Computed values

With PBEsol on HSE06 geometries, we obtain for the Va_Ge–Va_Ge center in α-Ge (at the measured lattice, charge -3, spin 1/2, about C1 symmetry, nucleus: Ge with 4 Ge at 2.46 to 2.52 Å, 5.63 Å from the atom with the most spin) (remark: probably depends on the cell's size; sensitive to the k-mesh) an atomic spin population (Voronoi partitioning) of 0.020 electrons. With DD-PBE0 on r2SCAN geometries, we obtain for Mg_i in amorphous SiO2 (q = +2, cell-to-cell mean) (remark: not checked against measurements; a learned potential made the glass) a migration barrier over 10 Å from the lowest-energy site of 1.34 eV. Calculations on the dissociation of an isolated CoHCl2 molecule into CoCl2 and H⁻ upon capture of a free electron with CCSD(T)//ωB97X-D3(BJ) (remark: not checked against measurements; spin-contaminated) yield a thermochemical onset at 0 K of 0.52 eV. With RPBE, we obtain for LuCd2 (P6/mmm) (remark: not checked against measurements; the lattice has imaginary phonons at 295 K in one or more functionals) a total Fermi surface area, summed over both spins of 28.3 Å⁻², an average Fermi velocity of 7.58 ×10⁵ m/s and a Fermi-level DOS per atom of 0.623 states/(eV atom). With detailed balance with unit sticking on r2SCAN+rVV10//rev-vdW-DF2, we obtain for cyclo[CH2CH2CH2CH2CH2CH2CHCH]* on Si-terminated PtSi(011) (lattice axes b < a < c) (remark: the same calculation in rev-vdW-DF2 missed its lab check on binding energies) a log10 of the desorption rate constant in s⁻¹ at 200 °C of -4.4, a log10 of the desorption rate constant in s⁻¹ at 300 °C of -0.4 and a log10 of the desorption rate constant in s⁻¹ at 400 °C of 2.3. With transition-state theory on r2SCAN+rVV10, we obtain for AlCl3 adsorbed on a full inhibitor layer of (dimethylamino)trimethylsilane (bound by SiMe3(NMe2) + H* → SiC3H9* + C2H7N; 2.8 per nm²), less one molecule per cell, on amorphous SiO2 with 4.1 OH per nm² (1.45 nm² cell) (remark: not checked against measurements; one patch of a glass that a learned potential made; the slab has a lower form; with estimated vibrations) an Arrhenius activation energy of molecular desorption at 250 °C of 1.52 eV, a log10 of the frequency factor for molecular desorption in s⁻¹ at 250 °C of 18.1, a log10 k_des (k_des in s⁻¹) for desorption of the intact molecule at 150 °C of 0.0, a log10 k_des (k_des in s⁻¹) for desorption of the intact molecule at 250 °C of 3.5 and a log10 k_des (k_des in s⁻¹) for desorption of the intact molecule at 350 °C of 5.8. Calculations on the reaction SiMe3Cl → SiMe3* + Cl* (dissociative adsorption) on bare monoclinic HfO2(-111) (1.31 nm² cell) with r2SCAN+rVV10 (remark: not checked against measurements) yield an adsorption energy before reaction (negative if bound) of -0.85 eV and an energy of reaction, from isolated reactants to product of -2.21 eV. Calculations on tetrakis(dimethylamido)hafnium adsorbed on a full inhibitor layer of methanesulfonic acid (bound by MeSO3H + NH2* → CH3SO3* + NH3; 3.4 per nm²) on a-Si3N4 surface bearing 4.3 NH2 groups and 4.3 NH groups per nm² (at a gas pressure of 10 Pa, in a 1.16 nm² simulation cell) with transition-state theory on rev-vdW-DF2//r2SCAN+rVV10 (remark: not checked against measurements; one patch of a glass that a learned potential made; the slab has a lower form; with estimated vibrations) yield a log10 of the equilibrium site occupancy (fraction of sites) by the intact molecule at 250 °C, neglecting reactions of -13.3. Calculations on the gas-phase oxidative addition Pt(acac)2 + SiH4 → PtH(SiH3)(acac)2 (acac: acetylacetonate) with ωB97M-V//ωB97X-D3(BJ) (remark: this method missed its lab check on transition metals' reaction enthalpies) yield a reaction enthalpy ΔHr (298 K) of -31.1 kJ/mol, a ΔG_rxn (100 °C, 1 bar) of 13.9 kJ/mol, a ΔG_rxn (200 °C, 1 bar) of 26.8 kJ/mol, a ΔG_rxn (300 °C, 1 bar) of 39.6 kJ/mol and a ΔG_rxn (400 °C, 1 bar) of 52.3 kJ/mol. Calculations on gaseous AlF2Cl (name: chlorodifluoroaluminium) with ωB97M-V//ωB97X-D3(BJ) yield a vertical ionization energy of 12.82 eV and an adiabatic ionization energy of 12.20 eV. Calculations on one Sn atom on free-standing graphene with a six-atom hole (one ring) whose 6 rim atoms each carry one F with RPBE on r2SCAN+rVV10 geometries (remark: the same calculation in r2SCAN+rVV10 missed its lab check; a lower state that displaces an atom of the sheet isn't counted) yield an E_sheet + E_free atom − E_sheet+atom at the most stable site of -0.05 eV and a ΔE at the most stable site, relative to an adatom on the defect-free sheet of 0.02 eV. With r2SCAN+rVV10, we obtain for the reaction O-InMe(dmp)* + H2O → O-In(OH)(dmp)* + CH4 (co-reactant's ligand exchange; following O-H* + InMe2(dmp) → O-InMe(dmp)* + CH4; the grafted In is bonded to two O of the surface; dmp = 3-dimethylaminopropyl) on amorphous InGaZnO4 surface with 6.9 OH groups per square nanometer (slab area 1.16 nm² per cell) (remark: one patch of a glass that a learned potential made) a highest occupied level of the slab relative to the vacuum level after the reaction and removal of any gaseous product of -5.58 eV, a position of the reacted slab's lowest empty electronic state relative to E_vac after release of any product gas of -3.80 eV and a net change over the step in the simulation cell's out-of-plane dipole (positive outwards, initial surface to final surface, any gas-phase product removed) of -0.22 e Å.